Compound	Symmetry	System	Method	Average volume per atom [Å³ per atom]
trigonal ZrSiCSn	P3m1, no. 156	-	rev-vdW-DF2	18.0
orthorhombic CaFe2OS2	Pmmn, no. 59	-	SevenNet-0 (machine-learned potential)	19.2
cubic TiTaRu2	Fm-3m, no. 225	-	LDA	14.6
monoclinic zinc tin trioxide	C2/m, no. 12	uniaxially strained by -1.5% along [001]	PW91	12.7